Simulation summary

## Bi2MnTe4 [R-3m, #166]
r2SCAN+rVV10 results
Bi c-axis RMS displacement at 298 K: 0.132 Å
root mean square atomic displacement (Bi, ⊥ c, 298 K): 0.111 Å
Mn c-axis RMS displacement at 298 K: 0.133 Å
root mean square atomic displacement (Mn, ⊥ c, 298 K): 0.114 Å
Te c-axis RMS displacement at 298 K: 0.118 Å
root mean square atomic displacement (Te, ⊥ c, 298 K): 0.105 Å